compound  symmetry  functional  formation energy [eV/atom]
orthorhombic Co2As2O7 (cobalt pyroarsenate)  Amm2, orthorhombic  r2SCAN+U  -1.31